Calculations on a stack of WS2, MoS2 and WS2 (bottom to top) in AbA CaC AcA stacking (sites lettered from the bottom, anions in capitals, strained to a common lattice) with HSE06 on r2SCAN+rVV10 geometries (remark: not checked against measurements) yield a layer 2 character of the conduction-band minimum (bottom layer = 1) of 100 % and a layer 3 character of the conduction-band minimum (bottom layer = 1) of 0.00 %.

With r2SCAN+rVV10, we obtain for a WSe₂/MoSe₂/WSe₂ trilayer with AbA BcB AbA stacking (bottom to top) (bottom-up stacking notation, uppercase anions, strained into a commensurate 1×1 cell) (remark: not checked against measurements) a layer 2 character of the conduction-band minimum (bottom layer = 1) of 100 % and a layer 3 character of the conduction-band minimum (bottom layer = 1) of 0.00 %.

With rev-vdW-DF2 with spin-orbit coupling, we obtain for a stack of α-In2Se3 (fourfold side down), α-In2Se3 (fourfold side down) and α-In2Se3 (fourfold side up) (bottom to top) in AbBcA BcCaB CbAaC stacking (site letters run upward through the stack, cations lowercase and anions uppercase) (remark: not checked against measurements; rough, as the gap is nearly or fully closed) a layer 2 character of the conduction-band minimum (bottom layer = 1) of 68 % and a layer 3 character of the conduction-band minimum (bottom layer = 1) of 26 %.